Simulation summary

- hexagonal Mn₃FeO₈ in No. 186: r²SCAN+U vibrational Helmholtz energy A_vib at 50 K 79 meV/atom, vibrational Helmholtz energy A_vib at 100 K 79 meV/atom, vibrational Helmholtz energy A_vib at 200 K 74 meV/atom, vibrational Helmholtz energy A_vib at 298 K 63 meV/atom, vibrational Helmholtz energy A_vib at 600 K -5 meV/atom, vibrational Helmholtz energy A_vib at 1000 K -148 meV/atom
- orthorhombic Mg₃CrN₄ in No. 31: r2SCAN meta-GGA vibrational Helmholtz energy A_vib at 50 K 82 meV/atom, vibrational Helmholtz energy A_vib at 100 K 81 meV/atom, vibrational Helmholtz energy A_vib at 200 K 76 meV/atom, vibrational Helmholtz energy A_vib at 298 K 64 meV/atom, vibrational Helmholtz energy A_vib at 600 K -4 meV/atom, vibrational Helmholtz energy A_vib at 1000 K -149 meV/atom
- hexagonal WMo₃Se₈ in No. 187: r²SCAN+rVV10 vibrational Helmholtz energy A_vib at 50 K 37 meV/atom, vibrational Helmholtz energy A_vib at 100 K 34 meV/atom, vibrational Helmholtz energy A_vib at 200 K 19 meV/atom, vibrational Helmholtz energy A_vib at 298 K -6 meV/atom, vibrational Helmholtz energy A_vib at 600 K -126 meV/atom, vibrational Helmholtz energy A_vib at 1000 K -345 meV/atom
- Y₃Fe₂Al₃O₁₂ garnet: r²SCAN+U vibrational Helmholtz energy A_vib at 50 K 75 meV/atom, vibrational Helmholtz energy A_vib at 100 K 74 meV/atom, vibrational Helmholtz energy A_vib at 200 K 67 meV/atom, vibrational Helmholtz energy A_vib at 298 K 54 meV/atom, vibrational Helmholtz energy A_vib at 600 K -21 meV/atom, vibrational Helmholtz energy A_vib at 1000 K -174 meV/atom
- orthorhombic Zn₃BeO₄ in No. 31: r2SCAN meta-GGA vibrational Helmholtz energy A_vib at 50 K 72 meV/atom, vibrational Helmholtz energy A_vib at 100 K 71 meV/atom, vibrational Helmholtz energy A_vib at 200 K 62 meV/atom, vibrational Helmholtz energy A_vib at 298 K 47 meV/atom, vibrational Helmholtz energy A_vib at 600 K -34 meV/atom, vibrational Helmholtz energy A_vib at 1000 K -196 meV/atom
- Rb2Co3S4 in Ibam: r2SCAN meta-GGA vibrational Helmholtz energy A_vib at 50 K 32 meV/atom, vibrational Helmholtz energy A_vib at 100 K 27 meV/atom, vibrational Helmholtz energy A_vib at 200 K 7 meV/atom, vibrational Helmholtz energy A_vib at 298 K -24 meV/atom, vibrational Helmholtz energy A_vib at 600 K -161 meV/atom, vibrational Helmholtz energy A_vib at 1000 K -402 meV/atom
- cubic Cd₄Te₃Se in No. 215: r²SCAN+rVV10 vibrational Helmholtz energy A_vib at 50 K 18 meV/atom, vibrational Helmholtz energy A_vib at 100 K 9 meV/atom, vibrational Helmholtz energy A_vib at 200 K -22 meV/atom, vibrational Helmholtz energy A_vib at 298 K -65 meV/atom, vibrational Helmholtz energy A_vib at 600 K -240 meV/atom, vibrational Helmholtz energy A_vib at 1000 K -533 meV/atom
- orthorhombic AgScZrS₄ in No. 74: r2SCAN meta-GGA vibrational Helmholtz energy A_vib at 50 K 37 meV/atom, vibrational Helmholtz energy A_vib at 100 K 34 meV/atom, vibrational Helmholtz energy A_vib at 200 K 17 meV/atom, vibrational Helmholtz energy A_vib at 298 K -10 meV/atom, vibrational Helmholtz energy A_vib at 600 K -135 meV/atom, vibrational Helmholtz energy A_vib at 1000 K -358 meV/atom
- orthorhombic Hf₅Ge₄ in No. 62: r2SCAN meta-GGA vibrational Helmholtz energy A_vib at 50 K 28 meV/atom, vibrational Helmholtz energy A_vib at 100 K 24 meV/atom, vibrational Helmholtz energy A_vib at 200 K 3 meV/atom, vibrational Helmholtz energy A_vib at 298 K -29 meV/atom, vibrational Helmholtz energy A_vib at 600 K -169 meV/atom, vibrational Helmholtz energy A_vib at 1000 K -415 meV/atom
- rhombohedral Bi₂S₃ in No. 167: r²SCAN+rVV10 vibrational Helmholtz energy A_vib at 50 K 24 meV/atom, vibrational Helmholtz energy A_vib at 100 K 18 meV/atom, vibrational Helmholtz energy A_vib at 200 K -8 meV/atom, vibrational Helmholtz energy A_vib at 298 K -46 meV/atom, vibrational Helmholtz energy A_vib at 600 K -203 meV/atom, vibrational Helmholtz energy A_vib at 1000 K -472 meV/atom
- Hf3Te2 in I4/mmm: r²SCAN+rVV10 vibrational Helmholtz energy A_vib at 50 K 21 meV/atom, vibrational Helmholtz energy A_vib at 100 K 16 meV/atom, vibrational Helmholtz energy A_vib at 200 K -10 meV/atom, vibrational Helmholtz energy A_vib at 298 K -47 meV/atom, vibrational Helmholtz energy A_vib at 600 K -204 meV/atom, vibrational Helmholtz energy A_vib at 1000 K -473 meV/atom
- ErCrO3 in Pnma: r²SCAN+U vibrational Helmholtz energy A_vib at 50 K 68 meV/atom, vibrational Helmholtz energy A_vib at 100 K 67 meV/atom, vibrational Helmholtz energy A_vib at 200 K 59 meV/atom, vibrational Helmholtz energy A_vib at 298 K 44 meV/atom, vibrational Helmholtz energy A_vib at 600 K -39 meV/atom, vibrational Helmholtz energy A_vib at 1000 K -203 meV/atom
- monoclinic La₂ScAlS₆ in No. 14: r2SCAN meta-GGA vibrational Helmholtz energy A_vib at 50 K 38 meV/atom, vibrational Helmholtz energy A_vib at 100 K 35 meV/atom, vibrational Helmholtz energy A_vib at 200 K 19 meV/atom, vibrational Helmholtz energy A_vib at 298 K -7 meV/atom, vibrational Helmholtz energy A_vib at 600 K -128 meV/atom, vibrational Helmholtz energy A_vib at 1000 K -347 meV/atom
- cubic Cs₂LiTlCl₆ in No. 225: r²SCAN+rVV10 vibrational Helmholtz energy A_vib at 50 K 21 meV/atom, vibrational Helmholtz energy A_vib at 100 K 14 meV/atom, vibrational Helmholtz energy A_vib at 200 K -13 meV/atom, vibrational Helmholtz energy A_vib at 298 K -52 meV/atom, vibrational Helmholtz energy A_vib at 600 K -216 meV/atom, vibrational Helmholtz energy A_vib at 1000 K -493 meV/atom
- rhombohedral Rb₄PbBr₆ in No. 167: r²SCAN+rVV10 vibrational Helmholtz energy A_vib at 50 K 11 meV/atom, vibrational Helmholtz energy A_vib at 100 K 1 meV/atom, vibrational Helmholtz energy A_vib at 200 K -37 meV/atom, vibrational Helmholtz energy A_vib at 298 K -86 meV/atom, vibrational Helmholtz energy A_vib at 600 K -283 meV/atom, vibrational Helmholtz energy A_vib at 1000 K -604 meV/atom
- triclinic AlVO₄ in No. 2: r2SCAN meta-GGA vibrational Helmholtz energy A_vib at 50 K 85 meV/atom, vibrational Helmholtz energy A_vib at 100 K 84 meV/atom, vibrational Helmholtz energy A_vib at 200 K 78 meV/atom, vibrational Helmholtz energy A_vib at 298 K 66 meV/atom, vibrational Helmholtz energy A_vib at 600 K -4 meV/atom, vibrational Helmholtz energy A_vib at 1000 K -149 meV/atom
- tetragonal CsAgO in No. 139: r²SCAN+rVV10 vibrational Helmholtz energy A_vib at 50 K 32 meV/atom, vibrational Helmholtz energy A_vib at 100 K 25 meV/atom, vibrational Helmholtz energy A_vib at 200 K -1 meV/atom, vibrational Helmholtz energy A_vib at 298 K -38 meV/atom, vibrational Helmholtz energy A_vib at 600 K -191 meV/atom, vibrational Helmholtz energy A_vib at 1000 K -453 meV/atom
- Ca3Al2P4 in C2/c: r2SCAN meta-GGA vibrational Helmholtz energy A_vib at 50 K 44 meV/atom, vibrational Helmholtz energy A_vib at 100 K 42 meV/atom, vibrational Helmholtz energy A_vib at 200 K 29 meV/atom, vibrational Helmholtz energy A_vib at 298 K 6 meV/atom, vibrational Helmholtz energy A_vib at 600 K -103 meV/atom, vibrational Helmholtz energy A_vib at 1000 K -307 meV/atom
- monoclinic CdSbP in No. 5: r²SCAN+rVV10 vibrational Helmholtz energy A_vib at 50 K 29 meV/atom, vibrational Helmholtz energy A_vib at 100 K 23 meV/atom, vibrational Helmholtz energy A_vib at 200 K -1 meV/atom, vibrational Helmholtz energy A_vib at 298 K -36 meV/atom, vibrational Helmholtz energy A_vib at 600 K -186 meV/atom, vibrational Helmholtz energy A_vib at 1000 K -443 meV/atom
- trigonal La₃Ga₅ZrO₁₄ in No. 150: r2SCAN meta-GGA vibrational Helmholtz energy A_vib at 50 K 63 meV/atom, vibrational Helmholtz energy A_vib at 100 K 61 meV/atom, vibrational Helmholtz energy A_vib at 200 K 51 meV/atom, vibrational Helmholtz energy A_vib at 298 K 32 meV/atom, vibrational Helmholtz energy A_vib at 600 K -61 meV/atom, vibrational Helmholtz energy A_vib at 1000 K -240 meV/atom
- Lu2(SO4)3 in R-3c: r2SCAN meta-GGA vibrational Helmholtz energy A_vib at 50 K 91 meV/atom, vibrational Helmholtz energy A_vib at 100 K 89 meV/atom, vibrational Helmholtz energy A_vib at 200 K 77 meV/atom, vibrational Helmholtz energy A_vib at 298 K 58 meV/atom, vibrational Helmholtz energy A_vib at 600 K -29 meV/atom, vibrational Helmholtz energy A_vib at 1000 K -196 meV/atom
- monoclinic Na₂Dy₂B₂TeO₁₀ in No. 14: r2SCAN meta-GGA vibrational Helmholtz energy A_vib at 50 K 82 meV/atom, vibrational Helmholtz energy A_vib at 100 K 80 meV/atom, vibrational Helmholtz energy A_vib at 200 K 71 meV/atom, vibrational Helmholtz energy A_vib at 298 K 56 meV/atom, vibrational Helmholtz energy A_vib at 600 K -26 meV/atom, vibrational Helmholtz energy A_vib at 1000 K -187 meV/atom
- orthorhombic MgFeGeO₄ in No. 74: r²SCAN+U vibrational Helmholtz energy A_vib at 50 K 72 meV/atom, vibrational Helmholtz energy A_vib at 100 K 71 meV/atom, vibrational Helmholtz energy A_vib at 200 K 65 meV/atom, vibrational Helmholtz energy A_vib at 298 K 52 meV/atom, vibrational Helmholtz energy A_vib at 600 K -23 meV/atom, vibrational Helmholtz energy A_vib at 1000 K -178 meV/atom
- rhombohedral MgSnF₆ in No. 148: r2SCAN meta-GGA vibrational Helmholtz energy A_vib at 50 K 56 meV/atom, vibrational Helmholtz energy A_vib at 100 K 54 meV/atom, vibrational Helmholtz energy A_vib at 200 K 43 meV/atom, vibrational Helmholtz energy A_vib at 298 K 24 meV/atom, vibrational Helmholtz energy A_vib at 600 K -74 meV/atom, vibrational Helmholtz energy A_vib at 1000 K -261 meV/atom
- La3AgSnS7 in P63: r2SCAN meta-GGA vibrational Helmholtz energy A_vib at 50 K 32 meV/atom, vibrational Helmholtz energy A_vib at 100 K 28 meV/atom, vibrational Helmholtz energy A_vib at 200 K 9 meV/atom, vibrational Helmholtz energy A_vib at 298 K -21 meV/atom, vibrational Helmholtz energy A_vib at 600 K -156 meV/atom, vibrational Helmholtz energy A_vib at 1000 K -393 meV/atom
- orthorhombic Ba₂ScAlS₅ in No. 36: r²SCAN+rVV10 vibrational Helmholtz energy A_vib at 50 K 38 meV/atom, vibrational Helmholtz energy A_vib at 100 K 34 meV/atom, vibrational Helmholtz energy A_vib at 200 K 18 meV/atom, vibrational Helmholtz energy A_vib at 298 K -9 meV/atom, vibrational Helmholtz energy A_vib at 600 K -133 meV/atom, vibrational Helmholtz energy A_vib at 1000 K -356 meV/atom
- triclinic Ca₄Ti₄O₁₁ in No. 1: r²SCAN+U vibrational Helmholtz energy A_vib at 50 K 62 meV/atom, vibrational Helmholtz energy A_vib at 100 K 61 meV/atom, vibrational Helmholtz energy A_vib at 200 K 53 meV/atom, vibrational Helmholtz energy A_vib at 298 K 36 meV/atom, vibrational Helmholtz energy A_vib at 600 K -50 meV/atom, vibrational Helmholtz energy A_vib at 1000 K -221 meV/atom
- rhombohedral Fe₃Co₃Si₂ in No. 160: r2SCAN meta-GGA vibrational Helmholtz energy A_vib at 50 K 48 meV/atom, vibrational Helmholtz energy A_vib at 100 K 47 meV/atom, vibrational Helmholtz energy A_vib at 200 K 38 meV/atom, vibrational Helmholtz energy A_vib at 298 K 19 meV/atom, vibrational Helmholtz energy A_vib at 600 K -78 meV/atom, vibrational Helmholtz energy A_vib at 1000 K -265 meV/atom
- tetragonal ZrIn₃ in No. 139: r2SCAN meta-GGA vibrational Helmholtz energy A_vib at 50 K 21 meV/atom, vibrational Helmholtz energy A_vib at 100 K 15 meV/atom, vibrational Helmholtz energy A_vib at 200 K -11 meV/atom, vibrational Helmholtz energy A_vib at 298 K -48 meV/atom, vibrational Helmholtz energy A_vib at 600 K -207 meV/atom, vibrational Helmholtz energy A_vib at 1000 K -477 meV/atom
- LiMnO4 in Cmcm: r2SCAN meta-GGA vibrational Helmholtz energy A_vib at 50 K 78 meV/atom, vibrational Helmholtz energy A_vib at 100 K 76 meV/atom, vibrational Helmholtz energy A_vib at 200 K 66 meV/atom, vibrational Helmholtz energy A_vib at 298 K 49 meV/atom, vibrational Helmholtz energy A_vib at 600 K -37 meV/atom, vibrational Helmholtz energy A_vib at 1000 K -204 meV/atom
- hexagonal URuGa in No. 189: r2SCAN meta-GGA vibrational Helmholtz energy A_vib at 50 K 21 meV/atom, vibrational Helmholtz energy A_vib at 100 K 15 meV/atom, vibrational Helmholtz energy A_vib at 200 K -11 meV/atom, vibrational Helmholtz energy A_vib at 298 K -49 meV/atom, vibrational Helmholtz energy A_vib at 600 K -209 meV/atom, vibrational Helmholtz energy A_vib at 1000 K -480 meV/atom
- Mn2GaCr3Se8 in R-3m: r2SCAN meta-GGA vibrational Helmholtz energy A_vib at 50 K 31 meV/atom, vibrational Helmholtz energy A_vib at 100 K 27 meV/atom, vibrational Helmholtz energy A_vib at 200 K 9 meV/atom, vibrational Helmholtz energy A_vib at 298 K -20 meV/atom, vibrational Helmholtz energy A_vib at 600 K -153 meV/atom, vibrational Helmholtz energy A_vib at 1000 K -388 meV/atom